DFT results

Pt_Nb in hexagonal Nb3S4 (niobium sulfide) (P63/m) (1 out of 12) was studied in rev-vdW-DF2, where its D(E) averaged from about 0.4 eV below to about 0.4 eV above EF equals 0.403 states/eV per atom.
Within r²SCAN, a (100)-oriented surface of orthorhombic ZrIrCu intermetallic (Cmcm) (8.4 Å slab) is found to have a D(E) averaged from about 0.2 eV below to about 0.2 eV above EF of 0.609 states/eV per atom.
A (110)-oriented surface of cubic PtGaGe (platinum gallium germanide) (F-43m) (4.2 Å slab) was studied in r²SCAN, where its mean nearest-neighbor separation equals 2.508 Å, its z_max − z_min of the slab's atomic positions equals 2.066 Å and its minimum distance between any two atoms equals 2.508 Å.
Within r²SCAN, the (11-20) surface of Cd4HgS4Se (R3m) (4.2 Å film) is found to have an ionization potential of 6.0 eV.